Calculated properties

[r²SCAN] Li2TaNbO6 [R3], neutral Nb vacancy, 40-atom cell: net μ_spin per cell = 5 Bohr magnetons, largest atomic spin magnetic moment = 0.960 Bohr magnetons
[rSCAN] LiBaGaF6 [P312, trigonal], neutral interstitial hydrogen, 27-atom supercell: net μ_spin per cell = 1 Bohr magnetons, largest atomic spin magnetic moment = 0.379 Bohr magnetons
[LDA] MgO (magnesium monoxide) [I4/mmm, tetragonal], phosphorus atom occupying an oxygen lattice site, doped at 1 in 27, biaxially strained by +0.8% in the (001) plane: net μ_spin per cell = 1 Bohr magnetons, largest atomic spin magnetic moment = 0.477 Bohr magnetons
[PBEsol] Ba2HfZrO6 [P4/mmm, tetragonal], neutral zirconium vacancy, 40-atom supercell (remark: doubtful): net μ_spin per cell = 0.011 Bohr magnetons, largest atomic spin magnetic moment = 0.001 Bohr magnetons
[r²SCAN] 6H-perovskite Ba3CaRu2O9, neutral ruthenium vacancy, 30-atom supercell (remark: doubtful): net μ_spin per cell = 8 Bohr magnetons
[PBEsol] cubic perovskite potassium magnesium hydride, neutral hydrogen vacancy, 40-atom supercell (remark: doubtful): net μ_spin per cell = 1 Bohr magnetons
[PBE] GaAlO3 [Cm, monoclinic], neutral gallium vacancy (6-fold site), 30-atom supercell: net μ_spin per cell = 3 Bohr magnetons, largest atomic spin magnetic moment = 0.421 Bohr magnetons
[PBE+U] Fe2Se3O9 [P63/m], neutral H interstitial, 28-atom cell (remark: not the ground state): net μ_spin per cell = 19 Bohr magnetons, largest atomic spin magnetic moment = 4.195 Bohr magnetons
[r²SCAN] beta-trisilicon tetranitride, neutral silicon vacancy, 28-atom supercell: net μ_spin per cell = 4 Bohr magnetons, largest atomic spin magnetic moment = 0.693 Bohr magnetons
[r2SCAN+D3(BJ)] HfZrS3Se [P3m1, trigonal], neutral sulfur vacancy (site 1 of 3), 24-atom supercell (remark: doubtful: the moment doesn't fit the electron count, so bands are partly filled on this k-mesh): net μ_spin per cell = 1.597 Bohr magnetons, largest atomic spin magnetic moment = 0.241 Bohr magnetons
[PBEsol] ScAlN2 [P4/mmm, tetragonal], neutral aluminum vacancy, 32-atom supercell (remark: doubtful): net μ_spin per cell = 0.934 Bohr magnetons
[mBJ] Ge3Si3N8 [Pm, monoclinic], carbon atom occupying a nitrogen lattice site (site 4 of 8), site fraction 1/16: net μ_spin per cell = 1 Bohr magnetons, largest atomic spin magnetic moment = 0.436 Bohr magnetons
[PBE] Mg3InGaO6 [R3m, rhombohedral], phosphorus atom occupying an oxygen lattice site (site 3 of 6), site fraction 1/18: net μ_spin per cell = 1 Bohr magnetons, largest atomic spin magnetic moment = 0.630 Bohr magnetons
[PBEsol] Li2NbBiO6 [R-3, rhombohedral], phosphorus atom occupying an oxygen lattice site, P doping level: 16.7%: net μ_spin per cell = 1 Bohr magnetons, largest atomic spin magnetic moment = 0.273 Bohr magnetons
[PBE] Cd2MgZnTe4 [I-4, tetragonal], gold atom occupying a cadmium lattice site (site 2 of 2), site fraction 1/8 (remark: doubtful): net μ_spin per cell = 0.350 Bohr magnetons, largest atomic spin magnetic moment = 0.054 Bohr magnetons
[PBEsol+D3(BJ)] GeSi3O8 [P2/m, monoclinic], bismuth atom occupying a silicon lattice site (site 2 of 2), site fraction 1/12: net μ_spin per cell = 1 Bohr magnetons, largest atomic spin magnetic moment = 0.244 Bohr magnetons
[r²SCAN] Sn3S2Se4 [P-3m1, trigonal], phosphorus atom occupying a sulfur lattice site, P doping level: 12.5%: net μ_spin per cell = 1 Bohr magnetons, largest atomic spin magnetic moment = 0.226 Bohr magnetons
[PBEsol] InGaAl6N8 [Pm, monoclinic], neutral nitrogen vacancy (site 1 of 8), 32-atom supercell (remark: doubtful): net μ_spin per cell = 0.155 Bohr magnetons, largest atomic spin magnetic moment = 0.010 Bohr magnetons
[PBEsol] greenockite (cadmium monosulfide), neutral cadmium vacancy, 36-atom supercell (remark: doubtful: the moment doesn't fit the electron count, so bands are partly filled on this k-mesh): net μ_spin per cell = 1.111 Bohr magnetons, largest atomic spin magnetic moment = 0.113 Bohr magnetons
[r²SCAN] reidite (zirconium(IV) silicate), indium atom occupying a zirconium lattice site, In doping level: 25%: net μ_spin per cell = 1 Bohr magnetons, largest atomic spin magnetic moment = 0.085 Bohr magnetons
[rVV10] SnGeO4 [P-3m1, trigonal], neutral tin vacancy, 24-atom supercell: net μ_spin per cell = 4 Bohr magnetons, largest atomic spin magnetic moment = 0.545 Bohr magnetons
[r2SCAN+rVV10] MgZnO2 [P3m1, trigonal], neutral magnesium vacancy (site 1 of 3), 48-atom supercell (remark: doubtful: the moment doesn't fit the electron count, so bands are partly filled on this k-mesh): net μ_spin per cell = 1.797 Bohr magnetons, largest atomic spin magnetic moment = 0.271 Bohr magnetons
[HSEsol] MgCdSTe [P3m1], Ag substituting for Cd, under +1% of biaxial strain in the (0001) plane (on the ordered crystal's own axes), 25% Ag (remark: doubtful): net μ_spin per cell = 0.499 Bohr magnetons, largest atomic spin magnetic moment = 0.128 Bohr magnetons
[LDA] MgZnSi2N4 [Pc, monoclinic], neutral silicon vacancy (site 1 of 2), 32-atom supercell (remark: doubtful: the moment doesn't fit the electron count, so bands are partly filled on this k-mesh): net μ_spin per cell = 2.928 Bohr magnetons, largest atomic spin magnetic moment = 0.665 Bohr magnetons